Calculated properties

rev-vdW-DF2 gives a supported Cu_3 cluster on (2×1) Si(100) with a non-alternating NH2/H termination (one of each per dimer, NH2 on one side of the row only) (prior to any reaction with the substrate) (remark: the same calculation in r2SCAN+rVV10 missed its lab check; may include a change of the surface itself; an atom lies within the surface; rests on an intact structure that is metastable against reacting with the surface; the flat form may be barely stable, or a saddle) an energy of the heaped or upright form less the flat-lying form of 0.28 eV.
DFT-PBEsol gives Pd_5 on TiN(111) whose next N layer is fully replaced by NH (prior to any reaction with the substrate) (remark: the same calculation in r2SCAN+rVV10 missed its lab check; a lower flat form between the capping groups may have been missed; an idealized termination) an energy of the heaped or upright form less the flat-lying form of -1.65 eV.
rev-vdW-DF2 predicts that a 2-atom Ta cluster on α-cristobalite SiO2(101) with 4.9 F per nm² (unreacted with the surface) (remark: the same calculation in r2SCAN+rVV10 missed its lab check; an atom lies within the surface; rests on an intact structure that is metastable against reacting with the surface; the program warned about an electronic state) has an energy of the heaped or upright form less the flat-lying form of 1.16 eV.
rev-vdW-DF2 predicts that an adsorbed iridium cluster of 6 atoms on clean α-Al2O3(0001) (prior to any reaction with the substrate) (remark: the same calculation in r2SCAN+rVV10 missed its lab check; the flat form isn't level) has an energy of the heaped or upright form less the flat-lying form of -0.13 eV.